Relaxed structures from a DFT study of these cases:
- tricarbonyl(trimethylenemethane)ruthenium adsorbed on a full inhibitor layer of aniline (bound by aniline → C6H6N* + ½ H2; 3.9 per nm²) on Mo(110), with half a layer of O in threefold hollows (2×1)
- the reaction Ru(tmm)(CO)3 → RuC6H6O2* + CO* (Ru(tmm)(CO)3 = tricarbonyl(trimethylenemethane)ruthenium) at a full inhibitor layer of aniline (bound by aniline → C6H6N* + ½ H2; 3.9 per nm²) on Mo(110), with half a layer of O in threefold hollows (2×1)
- tricarbonyl(trimethylenemethane)ruthenium adsorbed on a full inhibitor layer of aniline (bound by aniline → C6H6N* + ½ H2; 3.9 per nm²), less one molecule per cell, on Mo(110), with half a layer of O in threefold hollows (2×1)
- the reaction Ru(tmm)(CO)3 → RuC6H6O2* + CO* (Ru(tmm)(CO)3 = tricarbonyl(trimethylenemethane)ruthenium) at a full inhibitor layer of aniline (bound by aniline → C6H6N* + ½ H2; 3.9 per nm²), less one molecule per cell, on Mo(110), with half a layer of O in threefold hollows (2×1)

They can include metastable forms and reference structures, such as a clean host or a free molecule. Learned potentials proposed many of the starting structures, and made any amorphous part.

A slab (C49H48Mo104N7O16Ru), relaxed in r2SCAN+rVV10 with the first 52 atoms held:
225
Lattice="13.7045 0 0 -5.4097 13.2607 0 0 0 30" pbc="T T F"
Mo 2.164 0.51 6
Mo 9.016 0.51 6
Mo -0.361 1.53 6
Mo 6.492 1.53 6
Mo 3.967 2.55 6
Mo 10.819 2.55 6
Mo 1.443 3.57 6
Mo 8.295 3.57 6
Mo -1.082 4.59 6
Mo 5.77 4.59 6
Mo 3.246 5.61 6
Mo 10.098 5.61 6
Mo 0.721 6.63 6
Mo 7.573 6.63 6
Mo -1.803 7.65 6
Mo 5.049 7.65 6
Mo 2.525 8.671 6
Mo 9.377 8.671 6
Mo 0 9.691 6
Mo 6.852 9.691 6
Mo -2.525 10.711 6
Mo 4.328 10.711 6
Mo 1.803 11.731 6
Mo 8.655 11.731 6
Mo -0.721 12.751 6
Mo 6.131 12.751 6
Mo 0 0 8.223
Mo 6.852 0 8.223
Mo 4.328 1.02 8.223
Mo 11.18 1.02 8.223
Mo 1.803 2.04 8.223
Mo 8.655 2.04 8.223
Mo -0.721 3.06 8.223
Mo 6.131 3.06 8.223
Mo 3.606 4.08 8.223
Mo 10.459 4.08 8.223
Mo 1.082 5.1 8.223
Mo 7.934 5.1 8.223
Mo -1.443 6.12 8.223
Mo 5.41 6.12 8.223
Mo 2.885 7.14 8.223
Mo 9.737 7.14 8.223
Mo 0.361 8.161 8.223
Mo 7.213 8.161 8.223
Mo -2.164 9.181 8.223
Mo 4.688 9.181 8.223
Mo 2.164 10.201 8.223
Mo 9.016 10.201 8.223
Mo -0.361 11.221 8.223
Mo 6.492 11.221 8.223
Mo -2.885 12.241 8.223
Mo 3.967 12.241 8.223
Mo 2.194 0.512 10.413
Mo 9.016 0.542 10.438
Mo -0.367 1.522 10.437
Mo 3.984 2.559 10.441
Mo 10.855 2.565 10.418
Mo 8.303 3.576 10.424
Mo -1.058 4.596 10.445
Mo 5.808 4.582 10.4
Mo 3.238 5.604 10.436
Mo 7.607 6.623 10.447
Mo 5.085 7.569 10.374
Mo -1.785 7.655 10.429
Mo 6.894 9.691 10.448
Mo 4.347 10.714 10.418
Mo 6.476 1.553 10.476
Mo 1.416 3.57 10.489
Mo 10.117 5.624 10.497
Mo 0.739 6.639 10.457
Mo 2.564 8.685 10.451
Mo 9.36 8.668 10.477
Mo 0.038 9.704 10.482
Mo -2.511 10.713 10.494
Mo 8.665 11.735 10.454
Mo 1.817 11.75 10.473
Mo 6.096 12.739 10.512
Mo -0.717 12.755 10.489
Mo 8.817 2.048 12.539
Mo 3.79 4.055 12.509
Mo 4.93 8.86 12.531
Mo -5.269 13.229 12.528
Mo 1.748 2.095 12.645
Mo 10.471 4.11 12.644
Mo 5.436 6.09 12.635
Mo 0.389 8.225 12.64
Mo -2.197 9.27 12.622
Mo 2.364 10.209 12.605
Mo 11.27 1.1 12.749
Mo -0.774 3.078 12.75
Mo 6.206 3.067 12.731
Mo 7.9 5.086 12.712
Mo -1.286 6.178 12.71
Mo 9.898 7.13 12.741
Mo -2.877 12.313 12.742
Mo 3.896 12.448 12.725
Mo 6.757 0.035 12.796
Mo 4.25 1.03 12.752
Mo 1.107 5.156 12.784
Mo 2.854 7.087 12.762
Mo 7.351 8.126 12.768
Mo 8.983 10.145 12.779
Mo -0.22 11.22 12.763
Mo 6.272 11.224 12.782
C 4.431 10.498 13.575
O 7.938 11.71 13.747
O 3.35 2.594 13.775
O 9.53 5.455 13.816
O 1.938 8.618 13.822
O 8.4 0.619 13.871
O 5.847 1.504 13.919
O 0.885 3.446 13.871
O -1.651 4.546 13.858
O 7.001 6.489 13.892
O 4.509 7.434 13.88
O -0.596 9.533 13.856
O -3.074 10.632 13.881
O 5.514 12.787 13.899
O 3.516 11.039 14.342
N 12.326 1.804 14.448
N 7.389 3.753 14.401
N 2.315 5.806 14.432
N -2.327 7.25 14.38
H -1.725 8.075 14.422
N -1.988 13.217 14.439
H 3.039 5.09 14.535
N 8.011 9.157 14.489
N 0.871 11.981 14.482
H 8.276 3.278 14.585
H 7.179 9.743 14.619
H -0.479 1.39 14.709
H 1.737 11.476 14.655
H -1.198 12.735 14.863
H 5.015 4.905 15.054
H -4.449 12.593 15.339
H 10.149 0.53 15.503
C 2.734 0.538 15.55
C 11.667 2.054 15.706
C 6.879 4.049 15.685
C 2.008 6.094 15.812
C -2.351 6.917 15.777
H 2.731 8.119 15.815
C 8.332 8.816 15.848
C 0.454 12.292 15.831
C 1.451 0.122 15.898
C 5.629 4.63 15.906
H 9.542 5.757 15.86
H 7.133 0.752 15.973
H 6.632 7.512 16.025
H -3.652 10.092 15.96
H -0.859 10.6 15.977
C 10.6 1.266 16.148
H 4.384 1.809 16.055
H 1.341 4.086 16.122
H -0.543 8.062 16.062
H -0.703 3.647 16.224
C 3.394 1.481 16.341
C 10.363 6.174 16.419
C 2.349 7.306 16.414
C 6.452 0.101 16.508
C -1.323 7.483 16.549
C 9.373 9.458 16.515
C -0.422 11.44 16.507
C 12.209 3.001 16.578
H 8.655 3.302 16.64
C 1.548 5.036 16.599
C 7.437 8.008 16.555
H 6.823 12.213 16.644
H 6.007 10.569 16.656
C 7.67 3.731 16.797
C 0.835 0.659 17.024
O 2.569 10.577 17.062
C 5.176 4.871 17.195
C 6.295 11.456 17.21
H 13.544 0.332 17.286
H 4.206 5.332 17.34
C 10.148 1.37 17.463
C 2.784 1.984 17.478
C 3.278 11.347 17.545
H 9.224 0.828 17.746
C 1.498 1.579 17.822
C 10.409 6.014 17.796
C 2.237 7.44 17.793
C 6.172 0.304 17.852
C 11.747 3.105 17.886
C -1.301 7.331 17.924
C 7.569 7.875 17.93
C 9.489 9.317 17.892
C -0.698 11.657 17.852
C 1.438 5.183 17.974
H 3.315 2.707 18.086
C 7.21 3.957 18.084
C 10.725 2.283 18.344
C 5.956 4.524 18.293
H 9.617 5.45 18.275
H 2.511 8.383 18.251
H 6.63 1.14 18.369
H -3.417 9.833 18.413
H -1.37 10.983 18.37
H -1.516 3.845 18.541
H 6.865 7.253 18.471
H -0.509 7.8 18.494
Ru 4.618 12.269 18.484
C -0.102 12.713 18.53
H 1.094 4.348 18.573
C 1.793 6.383 18.579
C -2.286 6.586 18.559
C 8.586 8.54 18.604
C 6.462 11.334 18.618
H 1.013 1.971 18.709
H 5.193 9.563 18.662
H 7.838 3.689 18.927
H 12.631 0.085 18.995
C 5.487 10.449 19.215
H 5.593 4.703 19.298
H 10.378 2.347 19.368
C 6.67 12.508 19.398
H -2.278 6.469 19.637
H -0.312 12.875 19.581
H 1.718 6.496 19.654
H 8.678 8.448 19.68
C 3.551 12.699 19.977
H 5.469 10.353 20.294
H 6.684 12.409 20.477
O 2.913 12.877 20.92

A slab (C42H42Mo104N7O13), relaxed in r2SCAN+rVV10 with the first 52 atoms held:
208
Lattice="13.7045 0 0 -5.4097 13.2607 0 0 0 27.5" pbc="T T F"
Mo 2.164 0.51 6
Mo 9.016 0.51 6
Mo -0.361 1.53 6
Mo 6.492 1.53 6
Mo 3.967 2.55 6
Mo 10.819 2.55 6
Mo 1.443 3.57 6
Mo 8.295 3.57 6
Mo -1.082 4.59 6
Mo 5.77 4.59 6
Mo 3.246 5.61 6
Mo 10.098 5.61 6
Mo 0.721 6.63 6
Mo 7.573 6.63 6
Mo -1.803 7.65 6
Mo 5.049 7.65 6
Mo 2.525 8.671 6
Mo 9.377 8.671 6
Mo 0 9.691 6
Mo 6.852 9.691 6
Mo -2.525 10.711 6
Mo 4.328 10.711 6
Mo 1.803 11.731 6
Mo 8.655 11.731 6
Mo -0.721 12.751 6
Mo 6.131 12.751 6
Mo 0 0 8.223
Mo 6.852 0 8.223
Mo 4.328 1.02 8.223
Mo 11.18 1.02 8.223
Mo 1.803 2.04 8.223
Mo 8.655 2.04 8.223
Mo -0.721 3.06 8.223
Mo 6.131 3.06 8.223
Mo 3.606 4.08 8.223
Mo 10.459 4.08 8.223
Mo 1.082 5.1 8.223
Mo 7.934 5.1 8.223
Mo -1.443 6.12 8.223
Mo 5.41 6.12 8.223
Mo 2.885 7.14 8.223
Mo 9.737 7.14 8.223
Mo 0.361 8.161 8.223
Mo 7.213 8.161 8.223
Mo -2.164 9.181 8.223
Mo 4.688 9.181 8.223
Mo 2.164 10.201 8.223
Mo 9.016 10.201 8.223
Mo -0.361 11.221 8.223
Mo 6.492 11.221 8.223
Mo -2.885 12.241 8.223
Mo 3.967 12.241 8.223
Mo 2.21 0.511 10.422
Mo -0.352 1.529 10.437
Mo 10.857 2.546 10.433
Mo 3.992 2.571 10.445
Mo 8.301 3.557 10.436
Mo 5.805 4.609 10.407
Mo 3.236 5.627 10.445
Mo 7.595 6.629 10.439
Mo -1.793 7.641 10.434
Mo 2.536 8.691 10.44
Mo 6.896 9.689 10.433
Mo 4.347 10.714 10.388
Mo 1.802 11.744 10.429
Mo 9.025 0.506 10.467
Mo 6.482 1.553 10.478
Mo 1.431 3.573 10.497
Mo -1.057 4.59 10.452
Mo 10.11 5.611 10.5
Mo 0.737 6.631 10.457
Mo 5.072 7.655 10.48
Mo 9.368 8.664 10.462
Mo 0.007 9.695 10.475
Mo -2.517 10.71 10.491
Mo 8.686 11.735 10.459
Mo 6.135 12.743 10.476
Mo -0.718 12.759 10.482
Mo 3.824 4.07 12.521
Mo 2.342 10.173 12.545
Mo -5.224 13.25 12.545
Mo 8.836 1.989 12.57
Mo 10.471 4.077 12.646
Mo 0.374 8.186 12.64
Mo -2.207 9.243 12.618
Mo 4.797 9.185 12.612
Mo 6.448 11.252 12.616
Mo 3.961 12.226 12.632
Mo 1.776 2.098 12.66
Mo 6.202 3.058 12.741
Mo 7.888 5.072 12.707
Mo -1.279 6.145 12.716
Mo 5.423 6.146 12.652
Mo 9.849 7.127 12.732
Mo 7.352 8.17 12.72
Mo -0.217 11.2 12.723
Mo 1.401 13.243 12.745
Mo 4.284 1.006 12.76
Mo 11.257 1.055 12.756
Mo -0.762 3.034 12.758
Mo 1.11 5.161 12.792
Mo 2.873 7.097 12.764
Mo 8.976 10.147 12.799
Mo -2.834 12.291 12.761
O 8.506 0.418 13.805
O 3.387 2.582 13.785
O 9.524 5.432 13.795
O 4.563 7.632 13.824
O 1.945 8.636 13.808
O -0.601 9.51 13.826
O 8.034 11.747 13.785
O 5.543 12.588 13.825
O 5.924 1.437 13.904
O 0.897 3.452 13.879
O -1.657 4.508 13.856
O 7 6.512 13.863
O -3.067 10.596 13.893
N 12.357 1.739 14.43
N 7.386 3.749 14.404
N 2.355 5.814 14.444
N -2.377 7.224 14.371
H -1.748 8.029 14.424
N 1.043 11.802 14.388
H 3.014 5.037 14.543
N 7.925 9.205 14.485
H 2.005 11.439 14.462
N -1.901 13.163 14.466
H 8.279 3.283 14.585
H 7.117 9.825 14.595
H -0.466 1.275 14.676
H -1.085 12.705 14.866
H 5.075 5.036 15.064
H -4.353 12.502 15.37
C 2.82 0.457 15.594
H 10.321 0.453 15.634
C 11.754 2.055 15.7
C 6.865 4.021 15.689
H 9.352 5.873 15.816
C 2.051 6.104 15.82
C -2.449 6.885 15.766
H 2.675 8.156 15.779
C 8.221 8.866 15.846
H -0.749 10.421 15.843
C 0.669 12.031 15.763
C 1.539 0.025 15.941
C 5.655 4.682 15.91
H 7.424 0.43 15.97
H 6.457 7.656 16.024
H -3.691 10.04 15.954
H 4.467 1.729 16.12
H -0.625 3.698 16.052
H -0.561 7.878 16.091
C 10.736 1.257 16.226
H 1.486 4.068 16.18
C 3.473 1.395 16.396
C 10.196 6.222 16.388
C 2.327 7.344 16.398
C -0.271 11.217 16.4
C 12.307 3.072 16.477
C 9.296 9.452 16.514
C 1.299 13.055 16.479
H 8.562 3.107 16.645
C 1.647 5.04 16.632
C -1.396 7.364 16.561
C 7.282 8.113 16.557
C 7.607 3.602 16.8
C 0.909 0.543 17.07
C 5.199 4.91 17.201
H 13.62 0.196 17.335
H 4.265 5.439 17.349
C 10.307 1.458 17.535
C 2.845 1.894 17.528
C -0.58 11.435 17.738
C 11.877 3.26 17.781
C 10.202 6.052 17.764
C 2.198 7.507 17.773
C 0.985 13.257 17.815
H 9.532 0.817 17.941
C 1.56 1.477 17.865
C -1.415 7.21 17.937
C 7.399 7.985 17.933
C 9.399 9.317 17.892
C 1.525 5.214 18.003
H 3.364 2.624 18.138
C 7.143 3.818 18.087
H 9.36 5.546 18.223
H 2.429 8.471 18.213
H -1.313 10.799 18.22
C 10.882 2.451 18.319
C 5.933 4.472 18.297
H 6.87 0.808 18.354
H -1.385 4.052 18.372
H -3.478 9.786 18.411
C 0.046 12.45 18.449
C -2.47 6.545 18.549
H 6.661 7.406 18.476
H -0.599 7.611 18.524
H 1.226 4.373 18.618
C 1.806 6.446 18.582
C 8.45 8.598 18.607
H 1.068 1.871 18.746
H 7.739 3.48 18.928
H 10.557 2.596 19.343
H 5.569 4.649 19.303
H -0.206 12.621 19.489
H -2.493 6.425 19.627
H 1.721 6.579 19.654
H 8.536 8.504 19.683

A slab (C49H48Mo104N7O16Ru), relaxed in r2SCAN+rVV10 with the first 52 atoms held:
225
Lattice="13.7045 0 0 -5.4097 13.2607 0 0 0 30" pbc="T T F"
Mo 2.164 0.51 6
Mo 9.016 0.51 6
Mo -0.361 1.53 6
Mo 6.492 1.53 6
Mo 3.967 2.55 6
Mo 10.819 2.55 6
Mo 1.443 3.57 6
Mo 8.295 3.57 6
Mo -1.082 4.59 6
Mo 5.77 4.59 6
Mo 3.246 5.61 6
Mo 10.098 5.61 6
Mo 0.721 6.63 6
Mo 7.573 6.63 6
Mo -1.803 7.65 6
Mo 5.049 7.65 6
Mo 2.525 8.671 6
Mo 9.377 8.671 6
Mo 0 9.691 6
Mo 6.852 9.691 6
Mo -2.525 10.711 6
Mo 4.328 10.711 6
Mo 1.803 11.731 6
Mo 8.655 11.731 6
Mo -0.721 12.751 6
Mo 6.131 12.751 6
Mo 0 0 8.223
Mo 6.852 0 8.223
Mo 4.328 1.02 8.223
Mo 11.18 1.02 8.223
Mo 1.803 2.04 8.223
Mo 8.655 2.04 8.223
Mo -0.721 3.06 8.223
Mo 6.131 3.06 8.223
Mo 3.606 4.08 8.223
Mo 10.459 4.08 8.223
Mo 1.082 5.1 8.223
Mo 7.934 5.1 8.223
Mo -1.443 6.12 8.223
Mo 5.41 6.12 8.223
Mo 2.885 7.14 8.223
Mo 9.737 7.14 8.223
Mo 0.361 8.161 8.223
Mo 7.213 8.161 8.223
Mo -2.164 9.181 8.223
Mo 4.688 9.181 8.223
Mo 2.164 10.201 8.223
Mo 9.016 10.201 8.223
Mo -0.361 11.221 8.223
Mo 6.492 11.221 8.223
Mo -2.885 12.241 8.223
Mo 3.967 12.241 8.223
Mo 2.195 0.525 10.422
Mo -0.367 1.539 10.445
Mo 3.996 2.562 10.447
Mo 10.86 2.566 10.422
Mo -1.052 4.606 10.447
Mo 5.817 4.592 10.42
Mo 3.255 5.609 10.437
Mo 0.764 6.634 10.425
Mo -1.801 7.652 10.442
Mo 9.404 8.675 10.416
Mo 6.846 9.687 10.446
Mo 1.818 11.719 10.423
Mo 9.044 0.513 10.458
Mo 6.483 1.528 10.483
Mo 1.439 3.569 10.491
Mo 8.295 3.568 10.453
Mo 10.092 5.612 10.493
Mo 7.597 6.641 10.45
Mo 5.04 7.65 10.495
Mo 2.551 8.671 10.454
Mo 0.012 9.694 10.498
Mo -2.508 10.728 10.466
Mo 4.343 10.705 10.455
Mo 8.668 11.733 10.468
Mo -0.735 12.751 10.458
Mo 6.139 12.764 10.459
Mo 3.811 4.056 12.537
Mo -1.233 6.087 12.539
Mo 7.411 8.124 12.55
Mo 6.815 0.038 12.612
Mo 8.852 2.015 12.577
Mo 1.769 2.069 12.65
Mo 9.012 10.207 12.636
Mo 3.986 12.267 12.629
Mo -5.251 13.23 12.587
Mo 11.265 1.073 12.731
Mo -0.75 3.039 12.749
Mo 10.444 4.106 12.662
Mo 7.901 5.066 12.748
Mo 5.402 6.15 12.668
Mo 2.859 7.133 12.734
Mo 0.363 8.167 12.659
Mo -2.219 9.14 12.736
Mo 2.33 10.218 12.725
Mo -0.224 11.198 12.672
Mo 6.466 11.178 12.732
Mo -2.799 12.277 12.719
Mo 4.271 0.984 12.773
Mo 6.199 3.08 12.753
Mo 1.16 5.125 12.767
Mo 9.79 7.153 12.754
Mo 4.737 9.226 12.799
O 8.431 0.404 13.78
O 3.386 2.557 13.791
O -1.658 4.585 13.815
O 7 6.604 13.82
O -0.578 9.551 13.809
O -3.114 10.626 13.836
O 8.14 11.662 13.808
O 5.532 12.675 13.827
O 5.946 1.393 13.861
O 0.899 3.444 13.876
O 9.559 5.473 13.869
O 4.515 7.515 13.872
O 1.95 8.57 13.873
N 1.276 11.369 14.346
N 7.299 3.8 14.432
N 2.335 5.811 14.419
N -2.787 7.858 14.439
H 1.926 12.157 14.433
N 12.281 1.834 14.456
N 5.855 9.988 14.472
N -1.816 13.043 14.478
H 3.241 5.369 14.595
H 8.198 3.395 14.71
H -1.95 7.314 14.651
H 13.133 1.387 14.805
H 6.669 9.441 14.758
H -1.02 12.5 14.81
H 9.828 1.106 15.306
H 2.049 1.911 15.333
H 9.132 9.785 15.305
H 4.915 2.916 15.367
H -0.199 5.843 15.376
C 11.575 2.328 15.599
H 3.43 9.685 15.624
C -2.688 13.135 15.606
C 6.651 4.164 15.658
C 1.893 6.23 15.7
C 10.226 7.958 15.674
C 5.364 10.625 15.657
C 0.807 11.27 15.698
H 0.564 9.134 15.814
H 6.416 0.143 15.925
C 1.958 1.007 15.915
C 10.285 1.886 15.899
C 5.419 3.614 16.02
C 9.316 8.971 15.992
H 7.214 11.67 15.975
C 0.549 6.2 16.077
C 4.074 10.4 16.127
H -0.513 3.599 16.203
H 8.26 5.454 16.246
H -2.168 11.146 16.224
H 3.897 6.683 16.327
C 0.465 10.075 16.333
C 12.197 3.243 16.45
H 11.118 6.127 16.351
C 6.217 11.483 16.36
C 0.736 12.475 16.419
C 7.313 5.017 16.541
C -2.752 12.028 16.46
C 2.857 6.638 16.63
C 10.48 6.962 16.627
C 9.616 2.378 17.017
C 1.151 1.012 17.051
H 8.615 2.021 17.237
C 8.717 8.998 17.246
H 0.586 1.904 17.291
C 4.861 3.91 17.259
C 3.64 11.04 17.287
C 0.186 6.551 17.373
H 3.906 3.472 17.529
H 8.027 9.803 17.476
C 5.769 12.136 17.496
C 11.538 3.701 17.583
O 5.61 8.183 17.645
C -3.548 12.05 17.593
H -0.858 6.531 17.658
C 0.033 10.108 17.656
H 2.648 10.835 17.669
C 0.317 12.488 17.74
C 6.757 5.29 17.782
C 10.24 3.284 17.864
C 2.483 6.975 17.921
C 9.899 7.013 17.882
C -4.314 13.171 17.895
C 4.475 11.921 17.961
H 6.427 12.83 18.006
C 5.533 4.739 18.147
H -0.238 9.177 18.135
H -1.661 4.396 18.244
C 9.016 8.039 18.204
H -3.566 11.184 18.243
H 5.672 0.171 18.271
C 1.147 6.925 18.302
C -0.043 11.301 18.365
H 7.284 5.955 18.455
H 10.119 6.232 18.603
H 3.238 7.276 18.638
H 9.72 3.655 18.739
C 5.551 8.469 18.748
H 4.119 12.436 18.845
H -4.929 13.189 18.786
H 5.101 4.956 19.117
H 8.553 8.085 19.183
H 0.858 7.185 19.314
H -0.383 11.304 19.393
C 6.738 10.371 20.43
O 7.507 11.216 20.355
C 3.885 9.949 20.544
Ru 5.5 8.928 20.612
O 2.886 10.506 20.575
H 7.028 6.508 20.728
H 4.582 6.224 20.794
C 4.527 7.087 21.444
C 6.922 7.369 21.377
H 7.839 7.769 21.792
H 3.565 7.271 21.907
C 5.71 7.515 22.124
C 5.585 8.742 22.845
H 4.648 8.963 23.339
H 6.471 9.181 23.285

A slab (C43H42Mo104N6O16Ru), relaxed in r2SCAN+rVV10 with the first 52 atoms held:
212
Lattice="13.7045 0 0 -5.4097 13.2607 0 0 0 30" pbc="T T F"
Mo 2.164 0.51 6
Mo 9.016 0.51 6
Mo -0.361 1.53 6
Mo 6.492 1.53 6
Mo 3.967 2.55 6
Mo 10.819 2.55 6
Mo 1.443 3.57 6
Mo 8.295 3.57 6
Mo -1.082 4.59 6
Mo 5.77 4.59 6
Mo 3.246 5.61 6
Mo 10.098 5.61 6
Mo 0.721 6.63 6
Mo 7.573 6.63 6
Mo -1.803 7.65 6
Mo 5.049 7.65 6
Mo 2.525 8.671 6
Mo 9.377 8.671 6
Mo 0 9.691 6
Mo 6.852 9.691 6
Mo -2.525 10.711 6
Mo 4.328 10.711 6
Mo 1.803 11.731 6
Mo 8.655 11.731 6
Mo -0.721 12.751 6
Mo 6.131 12.751 6
Mo 0 0 8.223
Mo 6.852 0 8.223
Mo 4.328 1.02 8.223
Mo 11.18 1.02 8.223
Mo 1.803 2.04 8.223
Mo 8.655 2.04 8.223
Mo -0.721 3.06 8.223
Mo 6.131 3.06 8.223
Mo 3.606 4.08 8.223
Mo 10.459 4.08 8.223
Mo 1.082 5.1 8.223
Mo 7.934 5.1 8.223
Mo -1.443 6.12 8.223
Mo 5.41 6.12 8.223
Mo 2.885 7.14 8.223
Mo 9.737 7.14 8.223
Mo 0.361 8.161 8.223
Mo 7.213 8.161 8.223
Mo -2.164 9.181 8.223
Mo 4.688 9.181 8.223
Mo 2.164 10.201 8.223
Mo 9.016 10.201 8.223
Mo -0.361 11.221 8.223
Mo 6.492 11.221 8.223
Mo -2.885 12.241 8.223
Mo 3.967 12.241 8.223
Mo 2.197 0.522 10.427
Mo -0.363 1.534 10.449
Mo 3.994 2.565 10.449
Mo 10.858 2.562 10.423
Mo 5.813 4.589 10.427
Mo 3.24 5.618 10.445
Mo 0.755 6.639 10.43
Mo -1.804 7.648 10.449
Mo 9.415 8.672 10.429
Mo 6.849 9.686 10.44
Mo 4.357 10.711 10.434
Mo 1.821 11.734 10.402
Mo -0.73 12.76 10.446
Mo 9.041 0.51 10.469
Mo 6.487 1.52 10.497
Mo 1.436 3.568 10.492
Mo 8.289 3.565 10.456
Mo -1.052 4.603 10.452
Mo 10.09 5.606 10.496
Mo 7.603 6.638 10.453
Mo 5.039 7.647 10.492
Mo 2.548 8.685 10.456
Mo -0.007 9.696 10.475
Mo -2.518 10.722 10.464
Mo 8.669 11.733 10.473
Mo 6.135 12.763 10.465
Mo 3.793 4.053 12.539
Mo 7.396 8.125 12.545
Mo 8.834 2.009 12.582
Mo -1.252 6.091 12.551
Mo 2.308 10.204 12.574
Mo -0.23 11.191 12.595
Mo -5.25 13.223 12.592
Mo 4.29 0.992 12.748
Mo 11.26 1.051 12.73
Mo 1.774 2.068 12.663
Mo -0.751 3.032 12.741
Mo 10.43 4.097 12.666
Mo 7.897 5.058 12.746
Mo 5.38 6.143 12.666
Mo 2.842 7.112 12.746
Mo 0.339 8.178 12.671
Mo -2.214 9.148 12.739
Mo 9.002 10.204 12.651
Mo 6.432 11.186 12.724
Mo 3.931 12.241 12.66
Mo -2.805 12.286 12.733
Mo 1.387 13.251 12.669
Mo 6.187 3.085 12.782
Mo 1.143 5.132 12.784
Mo 9.804 7.158 12.786
Mo 4.761 9.197 12.775
O 8.42 0.411 13.788
O 3.383 2.543 13.799
O -1.674 4.563 13.808
O 6.985 6.602 13.807
O 1.944 8.666 13.814
O -0.531 9.634 13.819
O -3.139 10.632 13.841
O 8.092 11.636 13.801
O 5.508 12.667 13.842
O 5.95 1.382 13.88
O 0.898 3.433 13.882
O 9.549 5.466 13.881
O 4.496 7.506 13.877
N 12.308 1.805 14.445
N 7.248 3.865 14.48
N 2.176 5.931 14.486
N -2.835 7.946 14.477
N 5.845 9.973 14.457
N -1.812 13.072 14.468
H -0.515 1.409 14.779
H 8.125 3.439 14.787
H 3.05 5.512 14.804
H -1.961 7.525 14.794
H 6.725 9.547 14.751
H -0.954 12.657 14.831
H 9.798 1.222 15.239
H 4.661 3.724 15.25
H -0.397 5.648 15.261
H 8.337 7.581 15.338
H 3.314 9.663 15.346
H -4.261 12.362 15.322
C 2.873 0.36 15.573
C 11.621 2.317 15.585
C 6.654 4.445 15.634
C 1.547 6.503 15.627
C -3.456 8.539 15.614
C 5.26 10.545 15.623
C 10.292 1.976 15.838
C 5.286 4.337 15.891
C 0.187 6.318 15.883
C 8.905 8.305 15.912
C 3.925 10.324 15.949
C -3.837 13.2 15.86
H 4.472 1.664 16.15
H -1.671 9.578 16.184
H 7.082 11.525 16.174
H -0.386 3.437 16.26
H 8.52 5.24 16.327
H 3.363 7.413 16.315
C 3.459 1.348 16.367
C -2.71 9.39 16.434
O 0.756 12.754 16.426
C 12.285 3.178 16.461
C 7.46 5.148 16.535
C 2.308 7.265 16.519
C 6.05 11.347 16.454
C 0.848 0.548 16.882
C 9.621 2.538 16.92
C 4.73 4.956 17.007
C -0.408 6.916 16.992
C 8.309 8.946 16.997
H 13.541 0.215 17.09
H 8.58 2.276 17.084
C 3.388 10.899 17.098
H 3.665 4.87 17.188
H -1.465 6.76 17.177
H 7.265 8.753 17.22
H 2.353 10.701 17.346
C 2.732 1.943 17.388
C -3.308 10.018 17.514
C 1.418 1.562 17.639
C 11.617 3.71 17.556
C 1.713 7.841 17.632
C 5.509 11.912 17.596
C 0.683 12.926 17.556
C 6.901 5.75 17.652
C 10.276 3.408 17.782
C 9.047 9.811 17.794
C 5.531 5.671 17.888
C 0.349 7.685 17.866
C 4.172 11.692 17.923
H 3.198 2.716 17.988
H -2.728 10.694 18.129
H -1.56 4.38 18.224
H 6.125 12.539 18.231
H 7.541 6.302 18.332
H 2.317 8.428 18.314
H 0.85 2.038 18.429
H 6.367 2.626 18.46
H 9.749 3.843 18.623
H 8.578 10.32 18.628
H -0.114 8.149 18.729
H 5.094 6.155 18.753
H 3.747 12.131 18.815
H 8.421 1.305 19.011
C 5.915 2.214 19.356
Ru 0.514 13.227 19.439
C -1.373 12.933 19.549
H 4.973 2.659 19.654
O -2.493 12.756 19.706
C 7.898 0.94 19.884
C 1.017 11.462 19.964
O 1.355 10.414 20.279
C 6.75 1.641 20.364
H 8.498 0.389 20.6
C 6.055 0.987 21.43
H 5.113 1.4 21.769
H 6.63 0.441 22.167
